{"formula": "CsRbNbVN4", "sg": "F-43m", "xc": "PET-OMAD-S (machine-learned potential)", "remark": "doubtful: the cell and its end members may not have kept one structure", "energy relative to the composition-weighted average of CsRbV2N4 and CsRbNb2N4 in their F-43m forms [meV/atom]": 7.218}